Computed values

* ordered Sr$_{0.5}$Ca$_{0.5}$O [P4/mmm, no. 123]: PET-OMat-S (machine-learned potential) modulus of rigidity (Hill average) 62.44 GPa, VRH-averaged elastic modulus E 152.9 GPa, elastic tensor component C$_{11}$ 174.2 GPa, elastic tensor component C$_{12}$ 52.36 GPa, elastic tensor component C$_{13}$ 49.85 GPa, elastic tensor component C$_{33}$ 179.0 GPa
* NbZr$_{3}$O$_{8}$ [Pmm2, no. 25]: SevenNet-0 (machine-learned potential) modulus of rigidity (Hill average) 46.05 GPa, VRH-averaged elastic modulus E 124.6 GPa, Poisson's ratio (Voigt–Reuss–Hill average) 0.353, v$_{L}$ (polycrystal) 5.858 km/s, shear sound speed (polycrystalline) 2.791 km/s, Debye characteristic temperature from elastic data 413.2 K